Calculated properties

Formula	Symmetry	Case	Functional	Remark	Result
HfO2/SiO2 on Si(001) (model 2)	-	Si dangling bond (backed by two Si and one O) (charge +1; 1.0 Å into the Si from the Si/SiO2 interface at the channel's upper face; nearest its centre are Si at 0.0 Å, O at 1.6 Å and Si at 2.3 Å) in a stack	PBEsol on HSE06 geometries	atoms' shifts narrowly missed their lab check; one small model of the interface	defect-induced initial-state O 1s core-level shift for one atom 4.2 Å from the defect center 0.29 eV
Si(111):H (1 H per topmost Si)	-	ordered monolayer of the alkene C4H8 (Si-H* + R-CH=CH2 → Si-CH2CH2R*, R = ethyl), surface density 5.21 molecules per nm², 2 in each cell	BEEF-vdW on rev-vdW-DF2 geometries	this kind of calculation missed its lab check; such changes were mostly too negative	work function shift ΔΦ on coating (vacuum-level step, excluding band bending) -0.90 eV
InGaZnO4 in the amorphous state	-	O atom (bonded to 1 In, 1 Ga and 1 Zn; 3.17 Å from the defect) at an O vacancy (charge 0; the missing O was bonded to 1 In and 3 Zn; nearest metals In at 1.6 Å, Zn at 1.8 Å, Zn at 2.2 Å, Zn at 2.6 Å and In at 3.2 Å)	r²SCAN	not checked against measurements; a learned potential made the glass; with the core hole its sign may differ	ΔEB(O 1s, initial state) with respect to the pristine-film O average -0.59 eV; defect-induced initial-state shift in the O 1s binding energy of the same atom -0.01 eV
MoOCl3/Mo(110) adsorption system	-	-	rev-vdW-DF2	this method missed its lab check on binding energies; some starts fell apart, so it may be short-lived	harmonic free energy of adsorption at 10 Pa and 200 °C -3.83 eV; harmonic free energy of adsorption at 10 Pa and 300 °C -3.53 eV; harmonic free energy of adsorption at 10 Pa and 400 °C -3.22 eV
Sn-doped, O-deficient polar orthorhombic Pca2_1 HfO2 with Sn on 6.25% of cation sites and uncompensated vacancies on 1.56% of O sites	-	mechanically free, single Hf30Sn2O63 SQS, monodomain, long axis as 1, polarization as 3, sign of P taken from the fluorite reference	GGA-PBEsol	not checked against measurements	elastic stiffness constant C44 86 GPa; elastic stiffness constant C55 83 GPa; elastic stiffness constant C66 120 GPa
the aqueous cleavage of the Si-Si bond of SiF-Si across the dimer of a nine-atom cage cut from Si(100) and capped with H (a cluster model of silicon) by F⁻	-	3 further explicit waters, etchant at 1 mol/L, associative path	ωB97M-V/C-PCM//B3LYP-D4	this method missed its lab check	ΔG‡(25 °C, largest rise from reactants or any earlier minimum) 40.5 kJ/mol; log10 of the Eyring rate constant per bond (s⁻¹) at 25 °C and 1 M etchant 5.7
SiOCH, modeled as methylated amorphous SiO2 with 2.8 Si-CH3 and 1.4 OH per nm²	-	reaction [CHO2]* + Ru(EtCp)2 → EtCp* + [CHO2]Ru(EtCp) (Ru(EtCp)2 = bis(ethylcyclopentadienyl)ruthenium) at a full inhibitor layer of HCOOH (bound by HCOOH + OH* → CHO2* + H2O; 1.4 per nm²), in-plane cell area 1.45 nm², pressure of the gas 10 Pa	transition-state theory on optB88-vdW//r²SCAN+rVV10	not checked against measurements; from a constrained structure, not a true saddle; one patch of a glass that a learned potential made; the slab may have a lower form; with estimated vibrations	kB T² d ln k/dT for the reaction from the adsorbed state at 250 °C 3.19 eV; log10(k/s⁻¹) from the adsorbed state at 250 °C -17.6; log10 kr (reverse reaction, kr in s⁻¹) at 250 °C 2.9; log10 γ (γ = reaction probability per collision) at 250 °C -28.1
the gas-phase protolysis NiCp2 + HCOOH → Ni(HCOO)Cp + CpH	-	-	r²SCAN-D4//ωB97X-D3(BJ)	the same calculation in ωB97M-V missed its lab check on activation energies	enthalpic barrier at 298 K from infinitely separated reactants along the triplet reaction path 46.6 kJ/mol
Si on C's site near the interface of SiO2 on the polar faces of 4H-SiC	-	3.8 Å into the 4H-SiC from interface 1, the Si face, (0001), of 4H-SiC against SiO2, at a site bonded to 4 Si	TASK	one site in one model; the same calculation in HSE06 missed its lab check	thermodynamic charge-state transition energy (+1/0) measured from the valence band top of 4H-SiC 0.03 eV
aqueous cleavage of the Si-O bond of SiF3-OSi(CH3)3 (a cluster model of a silylated oxide or low-k film) by HF	-	3 additional explicit water molecules, 1 M etchant, associative mechanism	ωB97M-V/SMD//B3LYP-D4	this method missed its lab check	ΔG‡(25 °C, largest rise from reactants or any earlier minimum) 43.3 kJ/mol; log10 of the Eyring rate constant per bond (s⁻¹) at 25 °C and 1 M etchant 5.2; log10 of the bimolecular Eyring rate constant per bond (L mol⁻¹ s⁻¹, 25 °C, dilute limit) 5.2
H2S adsorbed on an amorphous Al2O3 surface carrying 7.2 F per nm²	-	coverage 0.90 × 10¹⁴ cm⁻², molecular state	r²SCAN+rVV10	one small patch, and a learned potential made the glass; the surface is metastable, as it has a lower form; a bond of the surface opens	d_min(S_ads-Al_surf) 2.50 Å; smallest H-acceptor separation among adsorbate-donated S-H···F hydrogen bonds 2.05 Å; maximum change in S–H bond length upon adsorption 0.018 Å
bare W(110)	-	reaction MoOF4 → MoOF3* + F* at a full inhibitor layer of acetic acid (bound by AcOH → C2H3O2* + ½ H2; 7.4 per nm²), 1.48 nm² cell, gas at 10 Pa	transition-state theory on rev-vdW-DF2//r²SCAN+rVV10	not checked against measurements; an unconfirmed saddle; each molecule is taken to wait as the bound ion; its electronic state is in doubt; the adsorbed precursor is ionized, so this holds only at about one per cell; the inhibitors move aside, over an unknown barrier; the top may be a constrained point on the way into the layer; with estimated vibrations	kB T² d ln k/dT for the reaction from the adsorbed state at 400 °C 2.38 eV; log10(k/s⁻¹) from the adsorbed state at 400 °C -7.1; log10(forward TOF / s⁻¹) at 400 °C, without the back reaction -10.9
wurtzite GaN	P63mc	Ag on Ga's site, net spin 1 μB at charge -1 and 0 μB at charge -2, in a metastable form at charge -1	HISS	such values missed their lab check	FWHM at 0 K of the luminescence from electron capture by a centre of charge -1 0.42 eV; emission FWHM at 0 K for hole capture in charge state -2 0.40 eV
bixbyite-structure In2O3(111) fluorinated to 3.4 F per nm²	-	ligand transfer F* + SiHCl(CH3)2 → Cl* + SiHF(CH3)2, which hands Cl to a top In atom (originally bonded to 3 O and 3 F), surface area of 1.78 nm² per cell	HSE06-D3(BJ)//r²SCAN+rVV10	r2SCAN+rVV10 missed its lab check on barriers	activation energy from the adsorbed state 0.78 eV; ΔETS (relative to the separated reactants) 0.22 eV; reverse reaction barrier with the products still adsorbed 1.71 eV; Ea,overall (largest rise from any state to a later one, incl. desorption) 0.78 eV
Cu	Fm-3m	adsorbed atomic F on the (111) surface, unreconstructed, with the B step (close-packed, with a triangular microfacet), on the vicinal (332) surface with terraces 11.7 Å wide, one F per 7.6 Å of step, with F in the terrace's middle, in an hcp hollow, bonded to 3 Cu of the terrace	GGA-PBEsol	not checked against measurements	energy relative to the most stable terrace site 0.03 eV
bare Co(0001) surface	-	reaction MoCl5 → MoCl4* + Cl* at a full inhibitor layer of aniline (bound by aniline → C6H6N* + ½ H2; 2.0 per nm²), less one molecule per cell,, A = 1.47 nm² per cell	r²SCAN+rVV10	not checked against measurements; an unconfirmed saddle	saddle-point energy relative to the isolated reactants -4.80 eV; activation barrier from the adsorbed state 0.30 eV
Pd	Fm-3m	interstitial H, under 1 bar of H2, if no compound forms	r²SCAN	run without spin, though r2SCAN would give the crystal moments; beyond the dilute limit, so only a formal value	log10 of the equilibrium concentration of dissolved H in atoms per host atom at 100 °C -0.1; log10 of the equilibrium concentration of dissolved H in atoms per host atom at 400 °C -1.0; log10 of the equilibrium concentration of dissolved H in atoms per host atom at 800 °C -1.3
dissociative attachment process e + WF2(NH2) → F⁻ + WF(NH2) in the gas phase	-	-	CCSD(T)//ωB97X-D3(BJ)	not checked against measurements; a ground state's spin is unsure	0 K thermochemical limit for the reaction 2.40 eV
fluorinated (010)-oriented beta-phase Ga2O3, fluorine areal density 11.6×10¹⁴ cm⁻²	-	top Ga atom (originally bonded to 3 F and 2 O) carrying 1 CH3COO (the surface has 1 F fewer), surface area of 1.37 nm² per cell	r²SCAN+rVV10	the surface is metastable, as it has a lower form	Bader atomic charge of Ga 2.12 e; combined Bader charge of the ligands -0.60 e; Δz(Ga), outward positive 0.17 Å; smallest bond length linking the gallium atom to the surface 1.91 Å; number of remaining Ga–surface bonds 5
uncoated, contaminant-free fcc Rh(110) with an atomically flat surface	-	lateral cell area of 123 Å²	PBEsol + Boltzmann transport	the same calculation in r2SCAN missed its lab check	diffuse scattering fraction 1 - p (0 for specular scattering) 0.481; resistivity increase due to surface scattering times film thickness, per surface, for thick films, averaged over the direction of current flow 2.88 μΩ cm nm; resistivity increase due to surface scattering times film thickness, per surface, for thick films carrying current along [1-10] 2.15 μΩ cm nm; resistivity increase due to surface scattering times film thickness, per surface, for thick films carrying current along [001] 3.61 μΩ cm nm; complement of the specularity parameter, 1 - p, before structural relaxation (0 for specular scattering) 0.547; thickness-normalized surface resistivity contribution, Δρ·t per surface, thick film, hypothetical perfectly diffuse surface 6.00 μΩ cm nm
Ge	Fd-3m	Ge vacancy at the perfect screw dislocation, Burgers vector 1/2⟨110⟩, line along ⟨110⟩, core structure: glide set, reconstructed with a double period, one defect per 16.1 Å of line	r²SCAN	this method missed its lab check in Si; the clean core has a lower form	binding energy to the dislocation (positive = attractive) at a Fermi level 0.05 eV above the VBM 1.78 eV; binding energy to the dislocation (positive = attractive) at a Fermi level 0.15 eV above the VBM 1.75 eV
amorphous In-Ga-Zn-O (In:Ga:Zn = 5:1:6)	-	O atom (bonded to 4 Zn; 3.12 Å from the defect) at interstitial H (charge +1; as a hydroxyl; nearest metals Zn at 2.6 Å, In at 2.7 Å, In at 2.7 Å, In at 2.9 Å and Zn at 2.9 Å)	HSE06 on r²SCAN geometries	such values missed their lab check; a learned potential made the glass	¹⁷O QCC (C_Q) 2.80 MHz
gas-phase DEA reaction SiF3Cl + e⁻ → SiF2Cl⁻ + F	-	-	PBE0-D3(BJ)//ωB97X-D3(BJ)	not checked against measurements	0 K thermochemical limit for the reaction 4.10 eV
gaseous InI3	-	name: indium triiodide	B2GP-PLYP-D3(BJ)//ωB97X-D3(BJ)	not checked against measurements	vertical IP 9.57 eV; AIE 9.14 eV; EA_ad 2.39 eV
isolated neutral N–Ba atom pair	-	lowest-energy state found, with respect to the isolated atoms	scalar-relativistic ωB97M-V	not checked against measurements	pair potential V(r) at r = 0.2 Å 7170.0 eV; pair potential V(r) at r = 0.25 Å 4418.3 eV; pair potential V(r) at r = 0.3 Å 2915.3 eV; pair potential V(r) at r = 0.35 Å 2032.0 eV; pair potential V(r) at r = 0.4 Å 1460.8 eV; pair potential V(r) at r = 0.45 Å 1064.1 eV
an isolated pair of neutral Ti and Co atoms	-	lowest electronic state found, relative to the separate atoms	scalar-relativistic CCSD(T)	not checked against measurements	pair potential V(r) at r = 1.4 Å 2.652 eV
SiHCl3 adsorbed on Ni-terminated δ-Ni2Si(100) (axes b < a < c)	-	-	detailed balance with unit sticking on r²SCAN+rVV10//rev-vdW-DF2	the same calculation in rev-vdW-DF2 missed its lab check on binding energies; some starts fell apart, so it may be short-lived	log₁₀ of the desorption rate coefficient in s⁻¹ at 200 °C -2.3; log₁₀ of the desorption rate coefficient in s⁻¹ at 300 °C 1.0; log₁₀ of the desorption rate coefficient in s⁻¹ at 400 °C 3.2
interstitial H in amorphous In-Ga-Zn oxide (In:Ga:Zn = 3:1:2)	-	mean over samples	HSE06 (relaxed in HSE06)	a learned potential made the glass; not checked against measurements; the RPA puts such levels lower in energy	conduction band minimum minus the (+1/-1) transition level from the lowest formation energy over sites in each charge state (only the hydride included for -1) -1.01 eV
a shorted capacitor of polar (Pca21) HfO2 (001) between Ti-ended TiN(111) electrodes	-	4 cation planes thick, rock-salt TiN strained to fit the film, abrupt single-domain model, polarization counted from cubic fluorite, at the interface that the polarization points toward	r²SCAN+rVV10	not checked against measurements	interfacial O–Ti contact density (O in the film, Ti in the electrode) 12.7 per nm²; min. contact length (film O to electrode Ti) 1.98 Å; average contact length d_avg from oxygen in the film to titanium in the electrode 2.12 Å; interfacial Hf–Ti contact density (Hf in the film, Ti in the electrode) 28.0 per nm²; min. contact length (film Hf to electrode Ti) 2.85 Å; average contact length d_avg from hafnium in the film to titanium in the electrode 3.30 Å
dangling bond on a Si atom back-bonded to three Si atoms, with H added, near the interface between HfO2 and Si(001)	-	interface 2 (lower Si(001) face in contact with HfO2), 0.7 Å into the Si	r²SCAN	one site in one model; shallow levels aren't counted; a lower structure may be missing	equilibrium charge state for any Fermi level position in the Si gap 0.00 e
Mo(CO)₅* → Mo(CO)₄* + CO* on Si-terminated tetragonal MoSi₂(112)	-	-	r²SCAN+rVV10//rev-vdW-DF2	this method puts whole depositions too far uphill	reaction energy E_rxn, non-interacting separate adsorbates -0.39 eV
H-passivated Si(001)-2×1, except at the reaction site, with a single subsurface Ga atom just below that site	-	reaction SiH2Cl2(g) → SiH2Cl* + Cl* (dissociative adsorption) at the two atoms of one dimer (bare Si and bare Si), A = 2.36 nm² per surface cell	r²SCAN+rVV10	-	r(Si-Si), bond formed, in the product geometry 2.33 Å; Cl–Si distance for the bond formed in the reaction, in the product 2.08 Å